Simulation summary

1. GaVSc2N (P4/mmm): DFT (r2SCAN) Ga 4p PDOS per atom integrated over occupied states 2.8, normalized first moment of the occupied Ga 4p projected density of states about EF -2.04 eV, N 2p PDOS per atom integrated over occupied states 4.2, normalized first moment of the occupied N 2p projected density of states about EF -4.69 eV
2. VCr2Ag2S6 (C2/m): DFT (r2SCAN) volume magnetization μ0M 0.37 T
3. Ni2FeV3(PO4)6 (P1): r2SCAN+U elastic tensor component C24 -4.4 GPa, elastic tensor component C25 -1.5 GPa, elastic tensor component C26 -19.1 GPa, elastic tensor component C34 -14.2 GPa, elastic tensor component C35 -19.8 GPa, elastic tensor component C36 -4.7 GPa
4. Li2Ba2Pb7P12O40 (P-1): r2SCAN shifted to the HSE06 gap E_onset (direct absorption, α = 1/μm) 5.56 eV, calculated absorption threshold measured from the band-gap energy 0.11 eV, E_onset (direct absorption, α = 10/μm) 6.19 eV, coefficient of direct absorption for 589 nm light 0.00 per μm, ideal solar conversion efficiency of a 0.5 micron thick PV cell without phonon-assisted absorption 0.0 %